Relaxed structures from a DFT study of these cases:
- an O vacancy with added NH near the interface of orthorhombic Hf0.5Zr0.5O2(100) on amorphous SiO2
- an O vacancy near the interface of orthorhombic Hf0.5Zr0.5O2(100) on amorphous SiO2

They can include metastable forms and reference structures, such as a clean host or a free molecule. Learned potentials proposed many of the starting structures, and made any amorphous part.

A periodic cell (HHf25NO173Si37Zr25), relaxed in r2SCAN:
262
Lattice="11.3069 0 0 0.0483 11.343 0 0 0 25.8547" pbc="T T T"
O 9.69 8.003 0.013
O 11.195 10.28 0.03
O 6.739 1.073 0.154
O 2.881 6.019 0.165
O 4.949 7.659 0.227
O 9.314 1.885 0.276
O 0.347 6.788 0.321
O 7.268 8.846 0.255
O 4.883 4.12 0.4
O 2.451 10.931 0.374
Zr 9.121 4.127 0.94
Hf 1.099 4.981 0.945
Zr 2.43 1.85 0.954
Hf 3.563 9.316 1.071
Zr 11.305 8.617 1.19
Zr 4.654 5.846 1.294
Zr 6.845 10.701 1.273
Hf 10.474 0.619 1.434
Hf 5.92 2.783 1.356
Hf 8.239 7.406 1.403
O 8.81 10.743 1.736
O 4.263 1.596 1.773
O 10.926 3.688 1.818
O 6.606 6.2 1.853
O 1.872 8.448 1.881
O 7.701 3.324 2.424
O 2.038 3.42 2.438
O 5.333 10.089 2.406
O 0.95 1.095 2.46
O 8.909 5.614 2.578
O 9.926 7.931 2.561
O 6.496 1.029 2.74
O 3.223 5.591 2.667
O 4.172 7.923 2.659
O 11.05 10.243 2.685
O 0.715 6.122 2.932
O 5.302 4.029 3.003
O 7.497 8.679 2.966
O 3.023 10.724 3.022
O 9.798 1.623 3.107
Zr 4.612 0.514 3.621
Zr 0.275 2.86 3.616
Zr 7.074 5.12 3.648
Zr 2.436 7.333 3.623
Zr 9.284 9.703 3.725
Hf 7.961 1.819 4.018
Hf 3.442 4.084 4.021
Hf 10.32 6.306 4.013
Hf 5.662 8.595 3.963
Hf 1.27 10.89 3.983
O 3.501 1.99 4.449
O 10.341 4.242 4.509
O 5.833 6.534 4.464
O 1.254 8.8 4.495
O 8.1 11.105 4.519
O 0.519 1.29 5.037
O 5.076 10.343 5.032
O 7.308 3.561 5.061
O 2.766 5.819 5.128
O 9.584 8.098 5.058
O 1.691 3.562 5.231
O 8.483 5.835 5.216
O 6.193 1.3 5.33
O 3.956 8.087 5.262
O 10.728 10.39 5.272
O 4.697 4.254 5.716
O 0.198 6.524 5.716
O 6.975 8.814 5.672
O 2.486 11.085 5.716
O 9.178 2.017 5.758
Zr 2.322 1.808 6.291
Zr 9.122 4.087 6.3
Zr 4.59 6.351 6.286
Zr 0.09 8.637 6.275
Zr 6.867 10.895 6.29
Hf 10.382 0.639 6.616
Hf 8.139 7.431 6.591
Hf 3.663 9.684 6.617
Hf 5.875 2.882 6.663
Hf 1.381 5.14 6.66
O 6.448 6.232 7.106
O 1.944 8.551 7.125
O 4.156 1.737 7.176
O 10.965 3.974 7.161
O 8.698 10.832 7.165
O 0.844 1.135 7.615
O 9.909 7.959 7.645
O 7.643 3.435 7.727
O 3.164 5.659 7.701
O 5.419 10.237 7.662
O 8.798 5.693 7.841
O 11.058 10.225 7.832
O 2.009 3.4 7.936
O 4.296 7.984 7.867
O 6.544 1.164 7.979
O 0.768 6.269 8.346
O 7.529 8.566 8.327
O 9.778 1.75 8.427
O 5.259 3.959 8.422
O 3.073 10.816 8.377
Zr 6.961 5.224 8.918
Zr 2.52 7.441 8.887
Zr 9.233 9.749 8.89
Zr 4.76 0.646 8.969
Zr 0.193 2.893 8.958
Hf 10.224 6.428 9.182
Hf 1.228 10.847 9.163
Hf 3.442 4.051 9.347
Hf 5.718 8.714 9.292
Hf 7.944 1.933 9.358
O 5.714 6.616 9.685
O 1.227 8.785 9.653
O 10.316 4.36 9.816
O 3.542 1.985 9.956
O 8.274 11.276 9.957
O 0.625 1.234 10.144
O 9.616 8.162 10.237
O 2.743 5.835 10.267
O 5.162 10.467 10.266
O 7.318 3.711 10.43
O 8.426 5.983 10.405
O 10.728 10.389 10.37
O 3.906 8.212 10.548
O 6.197 1.466 10.644
O 1.62 3.558 10.63
O 7.028 8.953 10.948
O 11.324 6.545 11.019
O 9.185 2.21 11.149
O 4.671 4.3 11.06
O 2.3 10.866 11.129
Zr 2.207 1.586 11.523
Zr 9.07 4.285 11.507
Zr 4.477 6.411 11.457
Zr 0.145 8.664 11.45
Hf 10.012 0.426 11.68
Zr 6.755 10.972 11.692
Hf 8.25 7.563 11.834
Hf 1.263 5.279 11.867
Hf 5.933 3.066 12.133
O 6.407 6.378 12.168
O 1.849 8.24 12.288
Hf 3.379 9.516 12.295
O 10.908 3.971 12.505
O 8.484 11.1 12.595
N 0.317 1.381 12.805
O 3.028 5.849 12.85
O 9.905 8.152 12.893
O 10.982 10.287 12.947
O 3.505 1.064 12.978
O 8.808 5.813 13
O 5.164 10.419 13.105
O 6.117 1.287 13.162
O 4.646 7.77 13.189
O 1.943 3.368 13.272
O 7.487 3.816 13.258
H 0.581 0.68 13.501
Si 0.332 2.922 13.482
O 7.314 8.305 13.531
O 4.588 3.478 13.612
Si 6.133 7.254 13.581
Si 4.811 0.539 13.799
O 0.815 5.885 13.788
Si 10.333 9.25 14.026
O 2.676 9.917 14.143
Si 7.848 5.168 14.165
Si 2.293 6.168 14.337
Si 3.203 3.572 14.397
O 6.524 6.043 14.633
O 0.307 8.723 14.843
O 11.162 2.873 14.984
O 9.201 9.599 15.126
O 2.927 4.946 15.198
O 2.561 7.497 15.193
Si 1.88 8.972 15.17
O 4.761 0.699 15.426
O 2.874 2.4 15.477
O 8.739 5.009 15.502
O 0.384 0.373 15.966
Si 11.114 1.859 16.24
Si 4.103 1.865 16.378
O 9.554 7.379 16.483
O 9.548 1.665 16.592
O 5.064 3.181 16.552
Si 9.23 8.968 16.635
O 1.8 9.615 16.676
Si 9.436 5.79 16.752
O 10.827 5.034 17.108
Si 0.563 10.554 17.13
O 7.505 3.107 17.334
O 0.582 2.65 17.414
O 7.806 9.167 17.434
O 10.464 9.746 17.372
Si 6.043 3.604 17.77
O 3.665 1.43 17.883
Si 8.715 2.206 17.864
O 8.63 5.59 18.121
Si 11.096 3.836 18.183
O 6.092 5.179 18.177
O 0.823 0.027 18.495
O 8.109 0.944 18.656
O 9.734 3.122 18.744
Si 7.092 8.936 18.903
Si 7.341 5.832 19.024
O 5.571 2.753 19.06
O 5.477 9.079 19.184
O 7.327 7.404 19.316
Si 4.251 1.867 19.352
O 0.677 4.347 19.398
O 1.306 6.924 19.707
O 7.804 9.981 19.91
Si 8.462 0.085 19.974
Si 0.332 10.973 19.969
O 4.698 0.542 20.135
O 0.576 9.395 20.052
O 10.084 11.264 20.104
O 3.301 2.684 20.4
O 7.487 5.082 20.441
Si 1.186 5.467 20.406
O 3.102 8.762 20.428
Si 1.567 8.266 20.581
Si 4.711 8.815 20.614
O 2.655 5.129 20.955
O 1.013 0.455 21.132
O 7.984 0.923 21.244
O 5.101 4.372 21.212
Si 3.587 3.925 21.443
O 5.207 7.457 21.352
Si 4.701 0.177 21.719
Si 6.599 4.634 21.712
O 0.194 5.561 21.684
O 5.103 9.955 21.703
O 1.079 7.984 22.107
O 7.243 3.279 22.287
O 3.276 0.419 22.381
Si 7.249 1.681 22.429
O 5.752 1.087 22.541
Si 1.706 0.665 22.561
O 6.511 5.786 22.849
Si 0.463 6.665 22.844
Si 5.475 7.035 22.898
O 3.399 3.683 23.04
O 1.413 2.148 23.145
O 4.097 6.691 23.655
O 10.407 6.809 23.692
O 6.179 8.236 23.75
O 1.232 10.937 23.671
O 8.1 1.395 23.781
O 1.623 6.237 23.867
Si 2.523 2.86 24.133
Si 2.838 6.962 24.674
O 3.318 1.738 24.964
O 2.669 8.492 25.167
Si 7.936 1.908 25.28
Si 10.197 6.459 25.276
Si 5.885 8.688 25.256
Si 1.146 11.113 25.26
O 1.882 3.596 25.484
O 10.693 4.809 25.515
O 7.446 3.412 25.634
O 5.215 10.114 25.637
O 0.6 1.238 25.784
O 8.648 5.91 25.814

A periodic cell (HHf25NO173Si37Zr25, charge -1, net moment 1 μB), relaxed in r2SCAN:
262
Lattice="11.3069 0 0 0.0483 11.343 0 0 0 25.8547" pbc="T T T"
O 9.683 8.008 0.024
O 11.188 10.278 0.034
O 6.732 1.074 0.148
O 2.876 6.021 0.166
O 4.943 7.657 0.233
O 9.308 1.887 0.274
O 0.344 6.798 0.323
O 7.261 8.852 0.257
O 4.879 4.13 0.391
O 2.442 10.935 0.378
Zr 9.111 4.135 0.949
Zr 2.415 1.854 0.967
Hf 1.093 4.991 0.966
Hf 3.557 9.328 1.095
Zr 11.296 8.621 1.207
Zr 4.645 5.846 1.307
Zr 6.837 10.708 1.282
Hf 10.462 0.622 1.443
Hf 5.907 2.789 1.356
Hf 8.228 7.412 1.413
O 8.8 10.749 1.734
O 4.253 1.602 1.769
O 10.915 3.691 1.82
O 6.598 6.204 1.853
O 1.865 8.45 1.882
O 7.688 3.328 2.42
O 2.023 3.423 2.433
O 5.321 10.091 2.409
O 0.94 1.098 2.464
O 8.898 5.619 2.578
O 9.914 7.936 2.571
O 6.482 1.034 2.733
O 3.197 5.593 2.662
O 4.161 7.923 2.665
O 11.036 10.249 2.689
O 0.697 6.126 2.931
O 5.285 4.044 2.989
O 7.485 8.685 2.966
O 3.012 10.723 3.017
O 9.785 1.628 3.105
Zr 4.603 0.52 3.631
Zr 0.26 2.864 3.628
Zr 2.426 7.339 3.639
Zr 7.063 5.126 3.658
Zr 9.274 9.706 3.742
Hf 7.948 1.822 4.025
Hf 3.427 4.089 4.025
Hf 10.307 6.31 4.028
Hf 5.652 8.598 3.976
Hf 1.26 10.894 3.994
O 3.483 1.996 4.434
O 10.323 4.245 4.505
O 5.822 6.537 4.459
O 1.237 8.803 4.491
O 8.082 11.107 4.512
O 0.505 1.295 5.042
O 5.06 10.347 5.035
O 7.292 3.564 5.056
O 2.752 5.822 5.126
O 9.568 8.103 5.065
O 1.674 3.568 5.218
O 8.472 5.838 5.218
O 6.179 1.304 5.314
O 3.944 8.087 5.263
O 10.719 10.395 5.275
O 4.682 4.257 5.706
O 0.184 6.528 5.715
O 6.96 8.817 5.673
O 2.471 11.085 5.712
O 9.162 2.014 5.755
Zr 2.307 1.817 6.301
Zr 9.106 4.086 6.314
Zr 4.571 6.353 6.302
Zr 0.077 8.645 6.293
Zr 6.849 10.905 6.303
Hf 10.37 0.643 6.638
Hf 8.12 7.434 6.605
Hf 3.645 9.686 6.629
Hf 5.856 2.882 6.668
Hf 1.367 5.14 6.671
O 4.149 1.724 7.138
O 6.431 6.233 7.102
O 1.934 8.534 7.113
O 10.947 3.974 7.155
O 8.688 10.822 7.152
O 0.838 1.143 7.631
O 9.897 7.955 7.647
O 7.625 3.437 7.722
O 3.145 5.67 7.7
O 5.409 10.232 7.664
O 8.775 5.696 7.842
O 11.049 10.231 7.84
O 2.002 3.408 7.906
O 4.283 7.984 7.871
O 6.526 1.17 7.96
O 7.514 8.561 8.329
O 9.751 1.744 8.417
O 5.235 3.965 8.41
O 0.75 6.257 8.351
O 3.05 10.8 8.364
Zr 6.934 5.22 8.927
Zr 2.509 7.436 8.896
Zr 9.219 9.748 8.899
Zr 4.729 0.648 8.976
Zr 0.195 2.889 8.973
Hf 10.206 6.42 9.189
Hf 1.223 10.857 9.205
Hf 5.701 8.72 9.304
Hf 7.924 1.922 9.353
Hf 3.419 4.02 9.378
O 1.189 8.764 9.634
O 5.703 6.623 9.69
O 10.266 4.347 9.801
O 3.491 1.976 9.861
O 8.212 11.258 9.916
O 0.554 1.24 10.175
O 9.6 8.155 10.239
O 2.739 5.843 10.281
O 5.136 10.464 10.282
O 7.299 3.702 10.425
O 8.406 5.978 10.41
O 10.697 10.38 10.376
O 6.165 1.467 10.643
O 1.555 3.61 10.57
O 3.897 8.215 10.553
O 11.307 6.534 11.02
O 7.012 8.943 10.958
O 9.157 2.194 11.145
O 4.68 4.316 11.056
O 2.259 10.79 11.102
Zr 0.15 8.661 11.447
Zr 9.053 4.269 11.499
Zr 4.465 6.421 11.468
Zr 2.188 1.611 11.578
Hf 10.049 0.445 11.69
Zr 6.747 10.969 11.69
Hf 8.239 7.555 11.836
Hf 1.258 5.28 11.863
Hf 5.902 3.054 12.127
O 6.404 6.37 12.174
O 1.849 8.214 12.287
Hf 3.352 9.544 12.29
O 10.899 3.967 12.501
O 8.492 11.093 12.562
N 0.261 1.381 12.884
O 3.023 5.832 12.864
O 9.902 8.141 12.893
O 10.994 10.271 12.95
O 3.464 0.95 13.027
O 8.801 5.798 13.002
O 5.183 10.377 13.125
O 6.091 1.268 13.16
O 4.639 7.745 13.213
O 1.936 3.372 13.28
O 7.47 3.799 13.263
Si 0.322 2.936 13.498
O 7.317 8.282 13.549
H 0.529 0.678 13.571
O 4.578 3.457 13.626
Si 6.128 7.238 13.589
Si 4.803 0.495 13.811
O 0.804 5.875 13.799
Si 10.327 9.24 14.019
Si 7.839 5.152 14.16
O 2.656 9.892 14.161
Si 2.283 6.155 14.345
Si 3.192 3.564 14.401
O 6.518 6.023 14.641
O 0.284 8.71 14.864
O 11.191 2.935 15.02
O 9.191 9.602 15.118
O 2.918 4.934 15.213
O 2.534 7.476 15.223
Si 1.86 8.953 15.182
O 4.77 0.681 15.445
O 2.87 2.39 15.486
O 8.736 5.004 15.503
O 0.382 0.396 15.975
Si 11.127 1.889 16.245
Si 4.103 1.852 16.377
O 9.54 7.385 16.492
O 9.556 1.697 16.591
O 5.063 3.169 16.56
Si 9.216 8.976 16.624
Si 9.425 5.792 16.747
O 1.774 9.614 16.688
O 10.817 5.046 17.123
Si 0.543 10.566 17.128
O 0.584 2.66 17.443
O 7.501 3.107 17.352
O 7.79 9.174 17.427
O 10.438 9.765 17.371
Si 6.035 3.6 17.775
O 3.662 1.428 17.89
Si 8.721 2.215 17.868
O 8.615 5.592 18.117
Si 11.091 3.849 18.196
O 6.077 5.176 18.181
O 0.794 0.038 18.499
O 8.132 0.938 18.651
O 9.73 3.132 18.759
Si 7.083 8.942 18.896
Si 7.327 5.835 19.019
O 5.566 2.754 19.072
O 5.47 9.093 19.191
O 7.31 7.408 19.307
Si 4.242 1.87 19.356
O 0.667 4.364 19.414
O 1.316 6.936 19.719
O 7.805 9.98 19.905
Si 8.46 0.086 19.978
Si 0.325 10.98 19.977
O 4.687 0.547 20.147
O 0.576 9.402 20.051
O 10.078 11.263 20.15
O 3.295 2.691 20.406
O 7.477 5.093 20.441
Si 1.182 5.481 20.419
O 3.102 8.781 20.446
Si 1.567 8.28 20.592
Si 4.712 8.828 20.625
O 2.647 5.133 20.97
O 1.022 0.459 21.133
O 7.953 0.928 21.236
O 5.092 4.382 21.219
O 5.206 7.469 21.359
Si 3.58 3.928 21.454
Si 4.695 0.186 21.731
Si 6.592 4.644 21.713
O 0.185 5.583 21.692
O 5.111 9.967 21.712
O 1.068 8.004 22.114
O 7.238 3.288 22.283
O 3.27 0.415 22.395
Si 7.24 1.691 22.432
Si 1.7 0.67 22.571
O 5.74 1.104 22.551
O 6.508 5.796 22.85
Si 0.457 6.683 22.857
Si 5.469 7.043 22.907
O 3.394 3.683 23.048
O 1.407 2.156 23.145
O 4.091 6.694 23.656
O 10.401 6.823 23.701
O 1.218 10.943 23.676
O 8.096 1.403 23.778
O 6.17 8.244 23.758
O 1.622 6.251 23.866
Si 2.513 2.865 24.146
Si 2.837 6.971 24.683
O 3.306 1.738 24.967
O 2.671 8.502 25.168
Si 7.93 1.912 25.282
Si 10.191 6.466 25.287
Si 5.875 8.691 25.268
Si 1.136 11.114 25.269
O 1.872 3.602 25.49
O 10.688 4.819 25.523
O 7.44 3.417 25.629
O 5.204 10.118 25.644
O 0.588 1.241 25.786
O 8.64 5.917 25.816

A periodic cell (HHf25NO173Si37Zr25, charge +1, net moment 1 μB), relaxed in r2SCAN:
262
Lattice="11.3069 0 0 0.0483 11.343 0 0 0 25.8547" pbc="T T T"
O 11.177 10.289 0.035
O 6.725 1.076 0.157
O 2.859 6.021 0.171
O 4.933 7.666 0.223
O 7.254 8.85 0.248
O 9.302 1.889 0.282
O 0.325 6.787 0.314
O 4.871 4.123 0.396
O 2.438 10.932 0.372
Zr 2.421 1.854 0.944
Zr 9.107 4.126 0.931
Hf 1.079 4.978 0.928
Hf 3.548 9.308 1.044
Zr 11.288 8.618 1.178
Hf 5.91 2.785 1.348
Zr 4.64 5.85 1.282
Zr 6.831 10.702 1.265
Hf 10.463 0.623 1.432
Hf 8.226 7.411 1.39
O 8.797 10.749 1.739
O 4.252 1.603 1.773
O 10.911 3.693 1.819
O 6.591 6.209 1.849
O 1.854 8.458 1.877
O 7.689 3.331 2.42
O 2.028 3.428 2.435
O 5.316 10.101 2.4
O 0.937 1.102 2.461
O 8.896 5.62 2.574
O 4.158 7.936 2.649
O 9.91 7.938 2.551
O 6.488 1.033 2.744
O 3.222 5.602 2.669
O 11.037 10.247 2.691
O 0.705 6.133 2.93
O 5.292 4.033 3.001
O 7.484 8.692 2.96
O 3.009 10.738 3.033
O 9.788 1.63 3.111
Zr 4.596 0.524 3.61
Zr 0.265 2.865 3.608
Zr 7.061 5.128 3.634
Zr 2.42 7.344 3.605
Zr 9.269 9.71 3.714
Hf 5.646 8.611 3.946
Hf 7.952 1.828 4.01
Hf 3.431 4.092 4.01
Hf 10.308 6.315 3.998
Hf 1.255 10.9 3.98
O 3.494 2.001 4.456
O 10.332 4.253 4.508
O 5.824 6.549 4.459
O 1.242 8.808 4.497
O 8.101 11.117 4.531
O 0.508 1.3 5.039
O 9.576 8.106 5.047
O 5.069 10.357 5.031
O 7.301 3.571 5.056
O 2.757 5.831 5.124
O 1.68 3.573 5.23
O 8.47 5.847 5.21
O 6.189 1.311 5.338
O 3.943 8.105 5.253
O 10.718 10.396 5.295
O 4.692 4.27 5.711
O 0.185 6.536 5.714
O 6.967 8.832 5.667
O 2.473 11.099 5.722
O 9.17 2.029 5.765
Zr 2.311 1.819 6.282
Zr 9.115 4.098 6.28
Zr 4.588 6.366 6.258
Zr 0.084 8.642 6.268
Zr 6.866 10.905 6.282
Hf 10.369 0.65 6.619
Hf 5.866 2.898 6.649
Hf 1.377 5.154 6.644
Hf 8.131 7.449 6.568
Hf 3.657 9.702 6.6
O 6.438 6.258 7.1
O 1.939 8.571 7.123
O 4.149 1.755 7.18
O 10.957 4.005 7.164
O 8.686 10.853 7.193
O 0.831 1.148 7.614
O 9.895 7.973 7.631
O 7.629 3.457 7.721
O 3.163 5.677 7.697
O 5.407 10.259 7.663
O 8.782 5.707 7.831
O 2.005 3.419 7.937
O 4.299 8.004 7.853
O 11.035 10.242 7.884
O 6.541 1.179 7.991
O 0.769 6.292 8.341
O 7.525 8.596 8.319
O 9.771 1.786 8.438
O 5.252 3.983 8.419
O 3.064 10.837 8.385
Zr 0.185 2.92 8.944
Zr 6.943 5.255 8.9
Zr 2.538 7.45 8.855
Zr 9.22 9.759 8.904
Zr 4.751 0.667 8.955
Hf 10.213 6.423 9.138
Hf 1.226 10.866 9.172
Hf 7.928 1.988 9.34
Hf 3.44 4.078 9.334
Hf 5.71 8.747 9.272
O 1.246 8.794 9.645
O 5.704 6.653 9.68
O 10.299 4.376 9.818
O 3.554 2.014 9.96
O 8.34 11.335 10.007
O 0.643 1.263 10.121
O 9.634 8.152 10.205
O 2.747 5.864 10.267
O 5.167 10.496 10.274
O 7.302 3.756 10.42
O 8.414 6.022 10.402
O 10.756 10.372 10.494
O 6.204 1.494 10.649
O 1.624 3.584 10.638
O 3.901 8.247 10.551
O 7.06 9.011 10.908
O 11.332 6.543 11.007
O 4.675 4.336 11.059
O 2.312 10.884 11.139
O 9.134 2.267 11.157
Zr 4.486 6.446 11.447
Zr 0.191 8.578 11.383
Zr 2.236 1.601 11.515
Zr 9.046 4.352 11.505
Hf 9.899 0.477 11.642
Zr 6.733 11.01 11.697
Hf 8.246 7.63 11.809
Hf 1.299 5.287 11.862
Hf 5.932 3.105 12.125
O 6.417 6.455 12.156
O 1.85 8.261 12.314
Hf 3.391 9.541 12.305
O 10.887 4.058 12.521
N 0.247 1.506 12.567
O 8.468 11.088 12.635
O 9.897 8.439 12.819
O 3.053 5.862 12.853
O 3.493 1.081 13.001
O 8.831 5.923 13.017
O 5.155 10.454 13.117
O 6.115 1.321 13.161
O 7.487 3.912 13.224
O 4.643 7.825 13.182
O 1.924 3.378 13.286
O 10.963 10.591 13.304
Si 0.308 2.958 13.436
O 7.313 8.387 13.5
O 4.575 3.487 13.604
Si 6.138 7.329 13.57
H 0.441 10.964 13.738
Si 4.813 0.577 13.815
O 0.832 5.913 13.779
Si 10.288 9.287 14.138
O 2.599 9.951 14.143
Si 7.853 5.248 14.161
Si 2.311 6.174 14.336
Si 3.199 3.572 14.409
O 6.532 6.127 14.624
O 0.297 8.703 14.834
O 11.119 2.708 14.903
O 2.924 4.95 15.202
O 2.584 7.506 15.185
Si 1.877 8.96 15.188
O 9.15 9.56 15.224
O 4.769 0.718 15.438
O 2.874 2.402 15.487
O 8.713 5.024 15.505
O 0.363 0.286 15.975
Si 11.084 1.776 16.223
Si 4.103 1.875 16.399
O 9.567 7.345 16.527
O 9.522 1.598 16.583
O 5.058 3.192 16.573
Si 9.217 8.918 16.73
O 1.791 9.566 16.702
Si 9.425 5.754 16.78
O 10.809 4.968 17.082
Si 0.561 10.505 17.178
O 7.505 3.079 17.335
O 0.567 2.604 17.357
O 10.47 9.692 17.428
O 7.799 9.117 17.511
Si 6.05 3.589 17.791
O 3.664 1.42 17.894
Si 8.697 2.151 17.861
Si 11.091 3.776 18.162
O 6.111 5.16 18.209
O 8.642 5.56 18.161
O 0.819 0.009 18.516
O 8.083 0.892 18.648
O 9.738 3.053 18.73
Si 7.078 8.894 18.977
O 5.581 2.726 19.073
Si 7.354 5.798 19.075
O 5.46 9.028 19.208
Si 4.256 1.846 19.367
O 0.67 4.297 19.374
O 7.341 7.367 19.392
O 1.245 6.887 19.688
Si 8.439 0.066 19.99
O 7.77 9.965 19.971
Si 0.312 10.952 19.989
O 4.699 0.519 20.147
O 0.553 9.374 20.059
O 10.062 11.239 20.1
O 3.301 2.669 20.402
Si 1.158 5.427 20.388
O 3.068 8.703 20.402
O 7.5 5.027 20.479
Si 1.531 8.223 20.567
Si 4.668 8.767 20.624
O 2.636 5.114 20.929
O 0.989 0.443 21.143
O 7.983 0.946 21.238
O 5.087 4.377 21.206
Si 3.576 3.921 21.433
O 5.175 7.416 21.362
Si 4.681 0.142 21.729
Si 6.58 4.608 21.739
O 0.178 5.51 21.678
O 5.034 9.911 21.714
O 1.057 7.94 22.095
O 7.181 3.248 22.339
O 3.26 0.427 22.383
Si 7.233 1.649 22.447
Si 1.69 0.663 22.566
O 5.757 1.01 22.563
Si 0.441 6.622 22.833
O 6.494 5.766 22.87
Si 5.456 7.012 22.908
O 3.383 3.685 23.031
O 1.395 2.146 23.148
O 4.079 6.674 23.67
O 10.386 6.784 23.678
O 6.163 8.223 23.745
O 1.218 10.932 23.674
O 8.101 1.366 23.79
O 1.599 6.211 23.868
Si 2.51 2.862 24.125
Si 2.811 6.95 24.668
O 3.309 1.744 24.961
O 2.643 8.483 25.159
Si 5.873 8.689 25.245
Si 7.927 1.903 25.278
Si 10.178 6.456 25.264
Si 1.131 11.116 25.26
O 1.869 3.597 25.478
O 10.675 4.804 25.509
O 7.435 3.409 25.627
O 5.2 10.116 25.625
O 0.588 1.243 25.785
O 8.631 5.911 25.812
O 9.675 8.004 25.851
